{"formula": "Ca6Au2N3Cl", "sg": "P-3m1", "xc": "DFT-HSE06", "calculated least direct gap [eV]": 1.45, "calculated band gap with spin-orbit coupling [eV]": 1.33, "calculated least direct gap with spin-orbit coupling [eV]": 1.33}
{"formula": "orthorhombic BiAgK2", "sg": "Cmcm, #63", "xc": "DFT-HSE06", "calculated least direct gap [eV]": 1.65, "calculated band gap with spin-orbit coupling [eV]": 1.12, "calculated least direct gap with spin-orbit coupling [eV]": 1.27}
{"formula": "orthorhombic Rb2HPO3", "sg": "Pnma, #62", "xc": "DFT-r2SCAN", "calculated least direct gap [eV]": 5.75}
{"formula": "tetragonal PdKCsH2", "sg": "I4mm, #107", "xc": "DFT-HSE06", "calculated least direct gap [eV]": 2.03, "calculated band gap with spin-orbit coupling [eV]": 1.73}
{"formula": "triclinic Bi3O5", "sg": "P-1, #2", "xc": "DFT-HSE06", "calculated least direct gap [eV]": 2.35, "calculated band gap with spin-orbit coupling [eV]": 2.12, "calculated least direct gap with spin-orbit coupling [eV]": 2.29}
{"formula": "C18H11F5", "sg": "P-1", "xc": "r2SCAN+rVV10", "calculated least direct gap [eV]": 1.79}
{"formula": "monoclinic RuAgTlF6", "sg": "C2, #5", "xc": "DFT-HSE06", "calculated least direct gap [eV]": 2.48}
{"formula": "orthorhombic CrAlF5", "sg": "Immm, #71", "xc": "DFT-HSE06", "calculated least direct gap [eV]": 3.48}
{"formula": "triclinic CaFe(NO)(CN)5·4H2O", "sg": "P-1, #2", "xc": "DFT-HSE06", "calculated least direct gap [eV]": 4.12, "calculated band gap with spin-orbit coupling [eV]": 4.12}
{"formula": "monoclinic ScCoRbCl6", "sg": "C2, #5", "xc": "DFT-HSE06", "calculated least direct gap [eV]": 4.61}
{"formula": "Sr2FeNbO6", "sg": "Fm-3m", "xc": "r2SCAN+U", "calculated least direct gap [eV]": 2.63}
{"formula": "rhombohedral VMgY2O6", "sg": "R-3, #148", "xc": "r2SCAN+U", "calculated least direct gap [eV]": 1.30}
{"formula": "monoclinic K2AlCO7P", "sg": "P21/m, #11", "xc": "DFT-HSE06", "calculated least direct gap [eV]": 6.94, "calculated band gap with spin-orbit coupling [eV]": 6.94}
{"formula": "monoclinic Pu2LiCs3Se6", "sg": "C2/m, #12", "xc": "DFT-HSE06", "calculated least direct gap [eV]": 1.28}
{"formula": "rhombohedral Sr7SnB6O18", "sg": "R-3, #148", "xc": "DFT-HSE06", "calculated least direct gap [eV]": 5.76, "calculated band gap with spin-orbit coupling [eV]": 5.70, "calculated least direct gap with spin-orbit coupling [eV]": 5.76}
{"formula": "triclinic C32H24Br4N8O10Zn", "sg": "P-1, #2", "xc": "DFT-HSE06", "calculated least direct gap [eV]": 3.26, "calculated band gap with spin-orbit coupling [eV]": 3.25}
{"formula": "monoclinic TcHg2Cl8", "sg": "C2/m, #12", "xc": "r2SCAN+rVV10", "calculated least direct gap [eV]": 1.59, "calculated band gap with spin-orbit coupling [eV]": 1.55}
{"formula": "orthorhombic PuCr2CuO8", "sg": "Cmmm, #65", "xc": "DFT-HSE06", "calculated least direct gap [eV]": 0.82}
{"formula": "triclinic O2BiF6", "sg": "P-1, #2", "xc": "r2SCAN+rVV10", "calculated least direct gap [eV]": 1.26, "calculated band gap with spin-orbit coupling [eV]": 1.26}
{"formula": "CsRb2CaBr5", "sg": "Immm", "xc": "DFT-HSE06", "calculated least direct gap [eV]": 5.18, "calculated band gap with spin-orbit coupling [eV]": 5.11}
{"formula": "monoclinic C5H5NO3SZn", "sg": "P21/c, #14", "xc": "DFT-HSE06", "calculated least direct gap [eV]": 4.32, "calculated band gap with spin-orbit coupling [eV]": 4.06}
{"formula": "rhombohedral DyTlS2", "sg": "R-3m, #166", "xc": "GW (G0W0@r2SCAN)", "remark": "4f levels left out", "calculated least direct gap [eV]": 3.88, "quasiparticle weight at valence top": 0.78, "quasiparticle weight at conduction bottom": 0.81, "calculated band gap with spin-orbit coupling [eV]": 2.44, "calculated least direct gap with spin-orbit coupling [eV]": 3.81}
{"formula": "hexagonal AuLi10N3", "sg": "P-6m2, #187", "xc": "DFT-HSE06", "calculated least direct gap [eV]": 0.95, "calculated band gap with spin-orbit coupling [eV]": 0.73, "calculated least direct gap with spin-orbit coupling [eV]": 0.86}
{"formula": "SrV3(BO3)4", "sg": "P1", "xc": "DFT-HSE06", "calculated least direct gap [eV]": 1.03}